Computed values

Ti2NbCo6Ni3 in R3m (+1% biaxial strain in the (11-20) plane, other dimensions held) was studied in HSE06, where its calculated VBM–CBM gap equals 0.00 eV.
PbZn6S7 in #160 was studied in HSE06, where its calculated VBM–CBM gap equals 1.18 eV.
AuAgSn4 in #74 was studied in r2SCAN-L, where its calculated VBM–CBM gap equals 0.00 eV.
Within HSE06, NaCl-type InP is found to have a calculated VBM–CBM gap of 0.00 eV. Experiment gives InP (F-43m) a band gap of 1.35 eV (300 K).
Within rev-vdW-DF2, MnNiSeS in #25 (+2% uniaxial strain along [010]) is found to have a calculated VBM–CBM gap of 0.00 eV.
Hf3Pb in #223 was studied in PBEsol, where its calculated VBM–CBM gap equals 0.00 eV.
CdHg3STe3 in Amm2 was studied in HSEsol, where its calculated VBM–CBM gap equals 0.00 eV.
YAuSTe in #166 was studied in HSE06+D3(BJ), where its calculated VBM–CBM gap equals 0.61 eV.
Within optB88-vdW, LaPdGeN in #129 is found to have a calculated VBM–CBM gap of 0.00 eV.
BaSe in #194 was studied in GW (G₀W₀@HSE06), where its calculated VBM–CBM gap equals 3.11 eV. In experiments on BaSe (Fm-3m), the band gap is 3.7 eV.
Within PBEsol+DMFT, Mn2Fe3Pt2Co in #25 is found to have a calculated VBM–CBM gap of 0.00 eV.
Pd2B in #140 was studied in PBEsol+DMFT, where its calculated VBM–CBM gap equals 0.00 eV.